Simulation summary

With RPBE ΔSCF on r2SCAN+rVV10 geometries, we obtain for a surface Co atom (bonded to H and 9 Co; level with the adsorbate-free surface's top heavy atom; one of 3 alike) beside reacted AlHMe2 (split into CH3Al (on Co), H (on Co) and CH3 (on Co)) on clean Co(0001) (coverage 1.19 per nm²) (remark: its lab check passed, but had no case like this; other products may be lower; about the mean of a spin-split line) a Co 2p3/2 chemical shift referenced to the substrate's own Co 2p3/2 line of -0.13 eV. Calculations on a surface Co atom (bonded to 7 Si, and to C of the adsorbate; 0.5 Å below the adsorbate-free surface's top heavy atom) beside intact adsorbed Co2(CO)8 on clean CoSi$_{2}$(111) surface with Si–Co–Si trilayer termination (coverage 0.91 per nm²) with PBEsol ΔSCF on r2SCAN+rVV10 geometries (remark: its lab check passed, but had no case like this; at best metastable, as a reacted form is lower) yield a Co 2p3/2 chemical shift referenced to the substrate's own Co 2p3/2 line of 0.29 eV.